compound; system; theory; remark; log10 of the reverse rate constant in s⁻¹ (250 °C); log10 of the reaction probability per collision (250 °C)
clean tungsten (110) surface; "reaction Si(OH)(OtBu)3 → C12H27O4Si* + H* (by C-H scission; Si(OH)(OtBu)3 = tris(tert-butoxy)(hydroxy)silane), 1.13 nm² supercell, gas pressure 10 Pa"; transition-state theory on rev-vdW-DF2//r2SCAN+rVV10; "this method missed its lab check on sticking probabilities; crowded by its periodic images; with estimated vibrations"; 3.1; 0.0